Simulation summary

r²SCAN+rVV10 on rev-vdW-DF2 geometries run on bare MgO(100) surface, ordered monolayer of the thiol C4H10S (R-SH → RS* + H*, R = butyl, H* on a surface anion) (remark: not checked against measurements; a small difference, which magnifies errors; at one density or more, protons moved, so the layer isn't quite the equation's product) finished: reaction energy per added molecule (on going from 3.25 to 3.79 per nm², negative if favourable) = 0.1 eV, reaction energy per added molecule (on going from 3.79 to 4.55 per nm², negative if favourable) = -1.6 eV
HSE06 ΔSCF on r²SCAN geometries run on amorphous Ga-Zn oxide (Ga:Zn = 1:5), hydroxyl's O at interstitial H (charge -1; with two electrons trapped on metals) (remark: a learned potential made the glass; without the cell's charged background, about 0.2 eV higher per unit of positive charge; some sites may ionize in a larger cell; most sites include a lasting rearrangement of the glass; most sites are probably less stable than at charge +1) finished: core-level O 1s binding-energy shift (relative to its element's mean in the defect-free film, mean over 30 sites) = 1.11 eV, core-level O 1s binding-energy shift (relative to its element's mean in the defect-free film, lowest of 30 sites) = 0.41 eV, core-level O 1s binding-energy shift (relative to its element's mean in the defect-free film, highest of 30 sites) = 2.02 eV, core-level O 1s binding-energy shift (relative to its element's mean in the defect-free film, mean over the 5 sites where it's bonded to 1 Ga and 1 Zn) = 1.09 eV, core-level O 1s binding-energy shift (relative to its element's mean in the defect-free film, mean over the 3 sites where it's bonded to 1 Ga and 2 Zn) = 1.46 eV, core-level O 1s binding-energy shift (relative to its element's mean in the defect-free film, mean over the 20 sites where it's bonded to 3 Zn) = 1.12 eV
DD-PBE0 on HSE06 geometries run on HfZrO4 (Pc), Al on Zr's site next to Ta on Hf's site, polar orthorhombic phase, Hf and Zr in alternate (001) planes, charge +1, spin 1/2, about C1 symmetry, nucleus: O with 1 Al at 1.96 Å, 1 Hf at 2.32 Å and 1 Zr at 2.48 Å, with the most spin (remark: a lower, rearranged state exists) finished: isotropic ¹⁷O hyperfine coupling a = -45.8 MHz, axial ¹⁷O hyperfine coupling b (A∥ = a + 2b) = -120 MHz, quadrupole coupling eQVzz/h of ¹⁷O = -12.8 MHz, net spin on the atom (in its Voronoi cell) = 0.794 electrons
r2SCAN run on hcp Ru(0001) / AlNi-terminated Cmmm Ni5Al3(001) junction, listed bottom to top, common cell with 15:4 surface unit cells, peak strain 2.7%, successive crystals' close-packed directions rotated 14° (remark: an idealized interface) finished: interlayer spacing (between the lower Ru and the upper Ni5Al3) = 2.18 Å, shortest Ru-Al distance (between the lower Ru and the upper Ni5Al3) = 2.42 Å, shortest Ru-Ni distance (between the lower Ru and the upper Ni5Al3) = 2.46 Å
PBEsol on r²SCAN+rVV10 geometries run on a shorted capacitor of polar (Pca21) HfO2 (001) between W(110) electrodes, 8 cation planes thick, bcc W strained to fit the film, abrupt single-domain model, polarization counted from cubic fluorite, with 1/2 O added and 1/2 H added for each outermost cation at its top interface, polarized away from the top interface (remark: the same calculation in HSE06 missed its lab check) finished: electron barrier (interface that the polarization points away from) = 1.74 eV, electron barrier (interface that the polarization points toward) = 2.06 eV, hole barrier (interface that the polarization points away from) = 2.64 eV, hole barrier (interface that the polarization points toward) = 2.33 eV
optB88-vdW//rev-vdW-DF2 run on the reaction NiCp(NO)* → Ni(Cp)* + NO* on Ni-terminated δ-Ni2Si(100) (axes b < a < c) precovered with 22.9 Ni per nm², 1.05 nm² cell (remark: the same calculation in rev-vdW-DF2 missed its lab check on clean surfaces' barriers; the barrier may be too high, as the path starts above the reactants' lowest state; the program warned about an electronic state; only an estimate, as no saddle converged) finished: activation barrier from the adsorbed reactant = 0.45 eV, energy of the transition state relative to the gas-phase reactant = -3.28 eV, energy of the transition state less that on the clean surface, both relative to the gas = -1.01 eV
optB86b-vdW run on parallel bilayer CaBr2 (CdI2 prototype) in the laterally shifted AbC BcA stacking, stacking order: bottom → top, anions: uppercase (remark: not checked against measurements) finished: interlayer shear mode of rigid layers = 15.3 cm-1, interlayer breathing mode of rigid layers = 29.5 cm-1
harmonic transition-state theory on optB88-vdW//rev-vdW-DF2 run on scission of surface-bound AlH(CH3)F into surface-bound AlHF and CH3 on the Al/Ru termination of RuAl(110) (remark: the same calculation in rev-vdW-DF2 missed its lab check on barriers; only an estimate, as no saddle converged) finished: log10 of the forward rate constant in s⁻¹ (200 °C) = 10.3, log10 of the forward rate constant in s⁻¹ (300 °C) = 10.6, log10 of the forward rate constant in s⁻¹ (400 °C) = 10.9, log10 of the backward rate constant in s⁻¹ (300 °C, per site at unit coverages) = 10.3, log10 of the reaction probability per collision from the gas (300 °C) = 0.0
r2SCAN run on tetragonal BaTiO3, Li_{Ti} (remark: the perfect host is probably unstable at 0 K; this charge state isn't settled) finished: Bader charge of the Li atom (defect charge 0) = 0.89 e, Bader charge of the Li atom (defect charge -3) = 0.91 e
r2SCAN run on alpha-quartz SiO2, Al_{Si}-Sn_{Si} pair, N↑ − N↓ equivalent to 0 μB at q = -1 and 1 μB at q = -2 (remark: the same atoms are lower as another defect; the pair isn't bound at some charges; the carrier changes its orbital on the way; from an extrapolated curve; such barriers missed their lab check, and real ones can be far lower) finished: classical capture barrier from the configuration-coordinate curves (electron capture at charge -1) = 0.35 eV, Marcus capture barrier (electron capture at charge -1) = 0.33 eV, Marcus capture barrier (hole capture at charge -2) = 2.47 eV
HSE06 on r²SCAN geometries run on amorphous indium-gallium oxide (1:2 In:Ga), Ga atom (bonded to 6 O; 3.71 Å from the defect) at an O vacancy (charge +2; the missing O was bonded to 1 In and 2 Ga; nearest metals Ga at 1.7 Å, Ga at 2.0 Å, In at 2.5 Å, Ga at 3.0 Å and Ga at 3.0 Å) (remark: such values missed their lab check; a learned potential made the glass) finished: quadrupole coupling C_Q of ⁷¹Ga = -12.4 MHz
r2SCAN run on amorphous indium-zinc oxide (1:2 In:Zn), O atom (bonded to 2 In and 2 Zn at 1.87 to 2.17 Å), sample 4, generated by quenching, no defect introduced (remark: such values missed their lab check; a learned potential made the glass) finished: quadrupole coupling C_Q of ¹⁷O = 0.99 MHz, field-gradient asymmetry η = 0.34
r²SCAN+rVV10 run on Ge(111), with one H on each top Ge atom, etch step (*Ge)3GeBr + Br(g) → (*Ge)2GeBr2 + *Ge• (Br• breaking the Ge-Ge back bond), 1.25 nm² cell (remark: this method missed its lab check on barriers; a barrierless path may exist; its electronic state is in doubt; semilocal DFT tends to lower or remove radicals' barriers; the products lie above the transition state; the saddle covers only part of the step; the saddle may be that of another motion) finished: activation barrier (from the start of the path) = 0.13 eV, overall barrier (largest rise from any state to a later one) = 0.30 eV
r²SCAN ΔSCF on r²SCAN+rVV10 geometries run on bare GaAs(110) surface, surface Ga atom (bonded to 3 As, and to C of the adsorbate; 0.2 Å below the adsorbate-free surface's top heavy atom) beside intact adsorbed AlEt3, adsorbate coverage of 0.74 per nm² (remark: its lab check passed, but had no case like this; partly dissociated, with a bond stretched by over 18%; its calibration, in a metal, may not carry over) finished: core-level Ga 2p3/2 binding energy (from the vacuum level of the adsorbate-free surface, calibrated to one measured line) = 1121.40 eV
HSE06 run on wurtzite AlN (P63mc), Ga on Al's site next to Si on Al's site, in its lowest form at each charge (remark: its two charges lie on unlike sites or axes; not checked against measurements) finished: transition level above valence band (+1/-1) = 5.39 eV, pressure coefficient of the transition level's height above the valence band (+1/-1) = 24 meV/GPa, pressure coefficient of the transition level's depth below the conduction band (+1/-1) = 20 meV/GPa
r²SCAN+rVV10 run on MFM capacitor at V = 0 (film: Pca21 Hf0.5Zr0.5O2 (001), both electrodes: W (110)), 8 cation planes thick, ordered alloy, bcc W strained to fit the film, abrupt single-domain model, polarization counted from cubic fluorite, with 1 O removed for each outermost cation at its top interface, polarized away from the top interface (remark: not checked against measurements) finished: out-of-plane electric field in the film (negative if it opposes the polarization) = 3.5 MV/cm
r²SCAN+rVV10//rev-vdW-DF2 run on reaction Mo(CH2CHCH2)Cp(CO)2* + H* → MoCp(CO)2* + CH3CHCH2* on Mo(110) precovered with 4.6 H per nm², A = 1.75 nm² (remark: the same calculation in rev-vdW-DF2 missed its lab check on clean surfaces' barriers; a bond is so stretched that an adsorbate may be little more than its pieces; an adsorbed state may be short-lived; a lower path, on which other bonds change too, may exist; the barrier may be too low, as DFT didn't follow the whole path; DFT didn't follow the whole path) finished: activation barrier from the separately adsorbed reactants = 1.15 eV
r²SCAN+rVV10 run on antipolar orthorhombic (Pbca) HfO2 doped with 6.25 cat.% In, charge-compensated by oxygen vacancies on 1.56% of the O sites, lattice-matched to the polar phase's (001) plane under +2% biaxial strain, own minimum-energy orientation, cation disorder from a single Hf30In2O63 SQS finished: mean Bader charge of In = 2.00 e, mean Bader charge of Hf = 2.73 e, mean Bader charge of O = -1.36 e
ωB97M-V//ωB97X-D3(BJ) run on gaseous CoCp(py), name: (cyclopentadienyl)(pyridine)cobalt finished: Co 3d share of the orbital emptied by vertical ionization = 88 %, C 2p share of the orbital emptied by vertical ionization = 10 %, root-mean-square radius of the orbital emptied by vertical ionization = 1.2 Å
r2SCAN run on interstitial Cl in amorphous In-Ga-Zn oxide (In:Ga:Zn = 2:1:2), at a site where it rests at charge -1 as a chloride ion, with Cl bonded to Zn at 2.36 Å, In at 2.58 Å, In at 2.83 Å, Fermi level at the conduction band minimum, against ½Cl2 (remark: a learned potential made the glass; not checked against measurements; one site in one model; includes a lasting rearrangement of the glass) finished: formation energy (charge -1) = -1.35 eV
DD-r²SCAN run on CdTe, Ru_{Cd}, total spin moment of 3 μB in the +1 charge state and 4 μB in the 0 charge state, with a metastable structure in the +1 charge state (remark: a lower electronic state was found; from an extrapolated curve; such barriers missed their lab check, and real ones can be far lower) finished: Marcus capture barrier (electron capture at charge +1) = 1.93 eV, classical capture barrier from the configuration-coordinate curves (hole capture at charge 0) = 0.00 eV, Marcus capture barrier (hole capture at charge 0) = 0.00 eV
r2SCAN run on near-interface F-decorated C_Si defect in the polar-face SiO2/4H-SiC stack, 3.2 Å from the SiO2/4H-SiC(0001) Si-face interface (interface 1), on the 4H-SiC side (remark: one site in one model; its depth differs with its charge; not checked against measurements) finished: binding energy (positive if bound) relative to interstitial F 7.3 Å into the 4H-SiC (Fermi level at mid-gap of 4H-SiC) = 1.02 eV, binding energy (positive if bound) relative to interstitial F 7.3 Å into the 4H-SiC (Fermi level at the CBM of 4H-SiC) = 0.01 eV
r²SCAN+rVV10 run on hydroxyl-covered monoclinic HfO2(001) with a bridging OH density of 7.6 × 10¹⁴ cm⁻², O atom (bonded to H and C, and to Hf of the surface; donating an H bond to O) of intact adsorbed EtOH, adsorbate coverage of 0.95 per nm² finished: bond length O-H = 0.99 Å, bond length O-C = 1.45 Å, bond length O-Hf (to the surface) = 2.35 Å, hydrogen-bond length from H to its acceptor (donated to O) = 1.90 Å, height above the adsorbate-free surface's top heavy atom = 0.8 Å
r²SCAN molecular dynamics run on reconstructed β-Ga2O3(010) surface, free of adsorbates, recoil ejection of Ga from the surface, T = 0 K, cell area A = 1.37 nm², E_recoil = 14.6 eV, outward and ⊥ surface, Ga bound to 4 substrate O atoms, height −0.29 Å relative to the topmost atom, single trajectory finished: gain in potential energy (at 8.51 fs) = 1.55 eV, gain in potential energy (at 18 fs) = 4.22 eV, gain in potential energy (at 26.99 fs) = 5.79 eV, gain in potential energy (at 38.98 fs) = 7.10 eV, gain in potential energy (at 51.81 fs) = 7.91 eV, gain in potential energy (at 63.22 fs) = 8.50 eV